Computed values

DFT (r2SCAN) predicts that In2AsSb(110) surface (I-42d, #122) (slab thickness = 8.9 Å) has a nearest-neighbor distance averaged over all atoms of 2.681 Å, a separation of the film's two opposite outermost atomic planes of 7.376 Å and a shortest interatomic distance d_min of 2.613 Å.
DFT (PBEsol) gives the (10-10) surface of FeIrGa (P-62m) (16.4 Å film) a nearest-neighbor distance averaged over all atoms of 2.536 Å, a separation of the film's two opposite outermost atomic planes of 14.98 Å and a shortest interatomic distance d_min of 2.431 Å.
DFT (r2SCAN) gives WPt3(001) surface (Pmmn, #59) (slab thickness = 9.7 Å) a nearest-neighbor distance averaged over all atoms of 2.685 Å, a separation of the film's two opposite outermost atomic planes of 7.783 Å and a shortest interatomic distance d_min of 2.632 Å.
DFT (r2SCAN) predicts that Pt4PdZn5(110) surface (P4/mmm, #123) (slab thickness = 4.0 Å) has a nearest-neighbor distance averaged over all atoms of 2.609 Å, a separation of the film's two opposite outermost atomic planes of 2.535 Å and a shortest interatomic distance d_min of 2.587 Å.
DFT (r2SCAN) predicts that MnAgZn(110) surface (P4/nmm, #129) (slab thickness = 7.9 Å) has a nearest-neighbor distance averaged over all atoms of 2.480 Å, a separation of the film's two opposite outermost atomic planes of 6.277 Å and a shortest interatomic distance d_min of 2.133 Å.
DFT (r2SCAN) gives NbCuSe2(11-20) surface (P63mc, #186) (slab thickness = 8.8 Å) a nearest-neighbor distance averaged over all atoms of 2.407 Å, a separation of the film's two opposite outermost atomic planes of 7.834 Å and a shortest interatomic distance d_min of 2.325 Å.
DFT (PBEsol) predicts that DyAu2Al2(100) surface (P4/nmm, #129) (slab thickness = 4.3 Å) has a nearest-neighbor distance averaged over all atoms of 2.583 Å, a separation of the film's two opposite outermost atomic planes of 2.879 Å and a shortest interatomic distance d_min of 2.457 Å.
DFT (r2SCAN) predicts that Sc5Sb4S(001) surface (I4/mmm, #139) (slab thickness = 14.2 Å) has a nearest-neighbor distance averaged over all atoms of 2.777 Å, a separation of the film's two opposite outermost atomic planes of 11.60 Å and a shortest interatomic distance d_min of 2.645 Å.
HSE06+D3 gives a sheet of SnSe2 (R-3m) (3 layers) a nearest-neighbor distance averaged over all atoms of 2.699 Å, a z_max − z_min of the atomic positions of 16.11 Å and an average layer-to-layer distance of 6.495 Å.
DFT (PBEsol) predicts that YCoGe2(001) surface (Cmcm, #63) (slab thickness = 4.1 Å) has a nearest-neighbor distance averaged over all atoms of 2.474 Å, a separation of the film's two opposite outermost atomic planes of 2.878 Å and a shortest interatomic distance d_min of 2.290 Å.
DFT (r2SCAN) predicts that the (110) surface of HfNi2Ga (Fm-3m) (6.4 Å film) has a nearest-neighbor distance averaged over all atoms of 2.521 Å, a separation of the film's two opposite outermost atomic planes of 4.364 Å and a shortest interatomic distance d_min of 2.483 Å.
DFT (PBEsol) predicts that a (100)-oriented film of InP (thickness of about 14 Å, with substitution of the outermost P by As) has a nearest-neighbor distance averaged over all atoms of 2.537 Å, a z_max − z_min of the atomic positions of 12.55 Å and a nearest-neighbor distance between a substituted site and the rest of the film of 2.550 Å.